Computed values

At the HSE06 on r2SCAN geometries level, Ga-doped 4H-SiC (P6₃mc, 1.0×10²¹ cm⁻³, 2.08% of C sites substituted) (periodic array of neutral dopants, site beside 4 Si (hexagonal), at the undoped r2SCAN lattice, site symmetry 3m, no spin-orbit coupling) (remark: not checked against measurements; another form is close in energy, and other methods may prefer it; the valence band edge is ill-defined) shows a calculated mean energy of the lowest minority-spin impurity band in the gap (above the valence band edge) of 0.76 eV, a calculated bottom of the lowest minority-spin impurity band in the gap (above the valence band edge) of 0.75 eV, a calculated top of the lowest minority-spin impurity band in the gap (above the valence band edge) of 0.78 eV, an occupancy of the lowest minority-spin impurity band in the band gap of 100 %, a share on Ga of the lowest minority-spin impurity band in the gap of 30 % and a contribution of the neighbors of Ga to the lowest minority-spin impurity band in the gap of 26 %.
At the LDA on rescaled PBEsol geometries level, the (601) surface plane of cubic titanium nitride TiN (Fm-3m) (unreconstructed, vicinal to (100)) (remark: not checked against measurements) shows a surface energy per unit area of 2.00 J/m2.
According to rev-vdW-DF2 + harmonic transition-state theory, outward diffusive transport of oxygen at the aluminum termination of θ-CuAl2(001) (the most weakly bound atom of an adsorbed layer of 5.5 O atoms/nm² (4 per cell), with the others left on the surface, from its most stable site up to 2.15 Å deep to that on the surface) (remark: not checked against measurements) has a lg(k/s⁻¹) at 200 °C of 3.2, a lg(k/s⁻¹) at 300 °C of 4.9 and a lg(k/s⁻¹) at 400 °C of 6.1.
According to DFT-HSE06, cation-deficient wurtzite Zn0.67Mg0.33O with 2.08% of cation sites vacant to compensate Al on 4.17% of cation sites (stress-free, one quasi-random Zn29Mg16Al2O48 cell) (remark: this method missed its lab check) has a calculated E_gap (counting any defect levels) of 2.79 eV.